{"formula": "Y₁₆VRh₁₅", "sg": "Fm3̄m, #225", "xc": "r2SCAN meta-GGA", "density [g/cm³]": 7.78, "energy above competing phases [meV/atom]": 20, "cohesive energy [eV/atom]": 5.56, "states at Fermi level [per eV per atom]": 0.38}
{"formula": "Cs₈K₈Pb₁₅RhCl₄₈", "sg": "P1̄, #2", "xc": "r²SCAN+rVV10", "density [g/cm³]": 4.07, "energy above competing phases [meV/atom]": 44, "cohesive energy [eV/atom]": 3.37}
{"formula": "Ta5Mo3", "sg": "P4/mmm", "xc": "r2SCAN meta-GGA", "density [g/cm³]": 14.59, "energy above competing phases [meV/atom]": -1, "cohesive energy [eV/atom]": 7.25, "states at Fermi level [per eV per atom]": 0.88}
{"formula": "FeCrO₃", "sg": "R3̄, #148", "xc": "r²SCAN+U", "density [g/cm³]": 5.21, "energy above competing phases [meV/atom]": 5, "experiment": "FeCrO3 (R-3c): density 5 g/cm³"}